Within r²SCAN+rVV10, a surface Ru atom (bonded to 9 Ru, and to N of the adsorbate; 0.1 Å above the adsorbate-free surface's top heavy atom) beside reacted N2O (split into N2 (on Ru) and O (on Ru)) on clean Ru(0001) (areal coverage of 0.99 per square nanometer) (remark: other products may be lower) is found to have a smallest bonded Ru–Ru distance of 2.63 angstrom, a longest Ru–Ru bond length of 2.76 angstrom and a bond length between surface Ru and adsorbate N of 1.98 angstrom.